Computed values

| Compound | Symmetry | Theory | Remark | Result |
|---|---|---|---|---|
| Cs$_2$HgTe$_2$ | I4/mmm, tetragonal | r2SCAN meta-GGA | - | hole mass (harmonic mean over directions) 0.999 m_e; median energy of the optical transitions 4.875 eV |
| ordered Sc$_{0.8}$In$_{0.2}$N | Immm, orthorhombic | DFT (PBEsol) | - | hole mass (harmonic mean over directions) 0.459 m_e; shear modulus (Hill average) 141.8 GPa; Young's modulus (Hill average) 345.9 GPa; Poisson's ratio (Hill average) 0.220; longitudinal speed of sound in a polycrystal 8.649 km/s |
| BaN$_2$Ti | P4/nmm, tetragonal | TPSS | doubtful | hole mass (harmonic mean over directions) 0.767 m_e |
| MoS$_5$SeW$_2$ | Cm, monoclinic | r²SCAN+D3(BJ) | - | hole mass (harmonic mean over directions) 0.706 m_e |
| arsenic pentaselenide | Fdd2, orthorhombic | r2SCAN meta-GGA | - | hole mass (harmonic mean over directions) 1.586 m_e |
| AlGaB2Sb3As | Pm | HSE06 hybrid DFT | - | hole mass (harmonic mean over directions) 0.211 m_e; energy of mixing from AlB3Sb3As and AlGa3Sb3As in the Pm structure 34.77 meV/atom |
| CaSe$_4$SnSr$_2$ | P2/m, monoclinic | WC | - | hole mass (harmonic mean over directions) 0.575 m_e |
| As$_2$CsMg$_4$P | P4/mmm, tetragonal | DFT (PBEsol) | - | hole mass (harmonic mean over directions) 1.049 m_e; shear modulus (Hill average) 20.65 GPa; Young's modulus (Hill average) 50.31 GPa; elastic constant C11 82.72 GPa; elastic constant C12 15.33 GPa |
| C$_7$Ge$_5$Ti$_2$ | R3m, rhombohedral | DFT (PBEsol) | - | hole mass (harmonic mean over directions) 0.535 m_e; shear modulus (Hill average) 92.10 GPa; Young's modulus (Hill average) 235.4 GPa; elastic constant C11 347.1 GPa; elastic constant C12 103.6 GPa |
| As$_3$Ga$_2$In$_2$Sb | C2, monoclinic | HSE06 hybrid DFT | - | hole mass (harmonic mean over directions) 0.079 m_e; energy of mixing from InGaAs2 and InGaSb2 in the I-42d structure 15.80 meV/atom |
| BeCd$_3$Se$_2$Te$_2$ | Cmm2, orthorhombic | GLLB-SC | doubtful | hole mass (harmonic mean over directions) 0.613 m_e |
| In$_3$O$_6$Sc | R$\bar{3}$, rhombohedral | mTASK | - | hole mass (harmonic mean over directions) 2.090 m_e |
| BaSrMo2O8 | I-4m2 | WC | doubtful | hole mass (harmonic mean over directions) 2.442 m_e |
| B$_3$InN$_4$ | P$\bar{4}$m2, tetragonal | r²SCAN+D3(BJ) | - | hole mass (harmonic mean over directions) 0.737 m_e |
| Cl$_4$Cu$_2$Zn | P$\bar{4}$2m, tetragonal | DFT-LDA | - | hole mass (harmonic mean over directions) 1.354 m_e; shear modulus (Hill average) 13.33 GPa; Young's modulus (Hill average) 35.74 GPa; elastic constant C11 47.31 GPa; elastic constant C12 29.76 GPa |
| CaY2F8 | C2/m | SCAN+rVV10 | doubtful: it relaxed to a cell whose proportions differ from the given one's by over 8% | hole mass (harmonic mean over directions) 5.554 m_e |
| AtLa$_3$O$_4$ | P4/mmm, tetragonal | r2SCAN meta-GGA | doubtful | hole mass (harmonic mean over directions) 2.206 m_e |
| Cs<sub>2</sub>AuBr | R-3m | vdW-DF2 | doubtful | hole mass (harmonic mean over directions) 3.142 m_e |
| CdHg$_2$Se$_2$Te | Imm2, orthorhombic | MGGAC | - | hole mass (harmonic mean over directions) 0.188 m_e |
| ordered CdCl$_{1.5}$Br$_{0.5}$ | Pmm2, orthorhombic | GLLB-SC | - | hole mass (harmonic mean over directions) 0.945 m_e |
| AgCaH$_6$Rh | F$\bar{4}$3m, cubic | optB88-vdW | doubtful | hole mass (harmonic mean over directions) 1.252 m_e |
| AgB$_2$KO$_4$ | Cm, monoclinic | DFT (PBEsol) | doubtful | hole mass (harmonic mean over directions) 3.107 m_e |
| Zn2OS | I-42d | r²SCAN+D3(BJ) | - | hole mass (harmonic mean over directions) 0.562 m_e |
| Ag$_2$Bi$_2$Na$_3$Rb | Pm, monoclinic | DFT (PBEsol) | doubtful: the gap is so narrow that the bands may be inverted | hole mass (harmonic mean over directions) 0.454 m_e |